Within r²SCAN, interstitial O at the Σ11 (113)[1-10] symmetric tilt grain boundary in fluorite CoSi2 (most stable interstitial site, one solute atom per 0.94 nm²) (remark: not checked against measurements) is found to have an E_segr vs interstitial solute in bulk CoSi2 (<0 = bound) of -1.16 eV. interstitial B at the coincidence interface of Si-terminated CoSi2(111) with β-Si3N4(0001) (1 solute per 0.49 nm², 4:1 surface unit cell match, twist angle 0°, Si3N4 strain -1.2% and -1.2%) was studied in r²SCAN (remark: not checked against measurements; an idealized interface, with no sites tried inside the Si3N4), where its ground-state-site segregation energy from an interstitial site in bulk CoSi2 (negative if energetically favourable) equals -1.32 eV.